Q: What does rev-vdW-DF2 give for the reaction Mo(Cp)* + H* → Mo* + CpH* on Mo(110) (remark: this method puts whole depositions too far uphill)?
A: The ΔEr (each adsorbed species calculated separately) is 0.64 eV.

Q: What does optB88-vdW//rev-vdW-DF2 give for H loss from cyclo[C(CH₃)(NCH₃)N(CH₃)SiH]* to the surface, giving cyclo[C(CH₃)(NCH₃)N(CH₃)Si]* + H*, on Ir(111) (remark: not checked against measurements; a bond is so stretched that an adsorbate may be little more than its pieces)?
A: The ΔEr (each adsorbed species calculated separately) is -0.62 eV.

Q: What does optB88-vdW//rev-vdW-DF2 give for the reaction cyclo[C(CH(CH3)2)CHCH2C(CH3)CHCH]* → cymene* + H* on Ru(0001) (cymene: p-cymene) (remark: not checked against measurements)?
A: The ΔEr (each adsorbed species calculated separately) is -0.61 eV.

Task: estimate the HSE06-D3(BJ)//r2SCAN+rVV10 result for the reaction MeSH → SMe* + H* (by S-H scission, opening one of the surface's Si-O bonds; MeSH = methanethiol) on methylated amorphous SiO2 (a model of SiOCH), with 2.8 Si-CH3 and 1.4 OH per nm² (1.45 nm² cell) (remark: not checked against measurements; one patch of a glass that a learned potential made; the slab may have a lower form).
Answer: adsorbed-product state energy with respect to the isolated reactants -0.38 eV

Task: estimate the rev-vdW-DF2 result for cyclo[C(CHC)CHCHCHCH]* → CHCHCHCHCCHC* on Rh(111) (remark: not checked against measurements).
Answer: ΔEr (each adsorbed species calculated separately) 0.27 eV

Q: What does r2SCAN+rVV10//rev-vdW-DF2 give for SiBr₂Cl_ads → SiBr₂_ads + Cl_ads on silicon-terminated tetragonal MoSi₂(112) (remark: not checked against measurements)?
A: The ΔEr (each adsorbed species calculated separately) is -0.41 eV.

Q: What does optB88-vdW//rev-vdW-DF2 give for H loss from cyclo[CH₂CH₂CH₂CH₂CH]* to the surface, giving cyclo[CH₂CH₂CH₂CHCH]* + H*, on N/Ti-terminated TiN(100) (remark: not checked against measurements)?
A: The ΔEr (each adsorbed species calculated separately) is 0.59 eV.

Q: What does rev-vdW-DF2//r2SCAN+rVV10 give for the reaction O-H* + MoCl5 → O-MoCl4* + HCl at a full inhibitor layer of pivalic acid (bound by tBuCOOH + OH* → C5H9O2* + H2O; 3.6 per nm²), less one molecule per cell, on amorphous Al₂O₃ with 7.2 OH/nm² (1.11 nm² cell) (remark: not checked against measurements; one patch of a glass that a learned potential made; the slab has a lower form)?
A: The reaction energy from the separated reactants to the separated products is 0.33 eV.

Task: estimate the RPBE//rev-vdW-DF2 result for the dissociation step *CH₃C(C)NCCHN → *CH₃C(C)NC + *HCN on the (110) facet of CoAl terminated by both Al and Co (remark: not checked against measurements; the program warned about an electronic state).
Answer: ΔEr (each adsorbed species calculated separately) -0.53 eV